Computed values

spinel CdIn2O4 (space group Fd-3m, cubic), -1% uniaxial strain along [001]
functional: r2SCAN
remark: without LO-TO splitting
top optical phonon: 603 cm-1

Ti2Ni (space group I4/mmm, tetragonal), +2.4% biaxial strain in the (001) plane
functional: PET-OMAD-S (machine-learned potential)
remark: without LO-TO splitting
top optical phonon: 313 cm-1

Hg2ZnSeTe2 (space group I-4m2)
functional: Stillinger-Weber (force field)
remark: without LO-TO splitting
top optical phonon: 262 cm-1

Ti3Mo3Si4 (space group Amm2)
functional: PBEsol
remark: without LO-TO splitting
top optical phonon: 477 cm-1

Ga3AlAs3Sb (space group R3m)
functional: GAM
remark: without LO-TO splitting
top optical phonon: 314 cm-1

TeS2 (space group R-3m, rhombohedral), -3% biaxial strain in the (0001) plane
functional: vdW-DF3-opt2
remark: without LO-TO splitting
top optical phonon: 319 cm-1

Cd3Zn3SeTe5 (space group P3m1, trigonal), at 1.5 GPa
functional: PBEsol
remark: without LO-TO splitting
top optical phonon: 224 cm-1

CrIrTe (space group Cmcm)
functional: rVV10
remark: without LO-TO splitting
top optical phonon: 323 cm-1

La4Ti3O12 (space group R-3), +2.25% biaxial strain in the (0001) plane, other dimensions held
functional: r2SCAN
remark: without LO-TO splitting
top optical phonon: 709 cm-1

Nb3Rh (space group Fm-3m, cubic)
functional: HSE06
remark: without LO-TO splitting
top optical phonon: 236 cm-1

NaAlSiSe4 (space group I-4)
functional: HSE06
remark: without LO-TO splitting
top optical phonon: 428 cm-1

Cu5Si (space group P-62m, hexagonal)
functional: SevenNet-l3i5 (machine-learned potential)
remark: without LO-TO splitting
top optical phonon: 285 cm-1

Ni2CuGa (space group P4/mmm)
functional: PET-OMat-S (machine-learned potential)
remark: without LO-TO splitting
top optical phonon: 267 cm-1

L12 Ni3Sn (space group Pm-3m)
functional: PET-OMAD-S (machine-learned potential)
remark: without LO-TO splitting
top optical phonon: 258 cm-1

LiCu2Si (space group Fm-3m, cubic)
functional: r2SCAN
remark: without LO-TO splitting
top optical phonon: 441 cm-1

V4WCr (space group P4/mmm)
functional: r2SCAN
remark: without LO-TO splitting
top optical phonon: 299 cm-1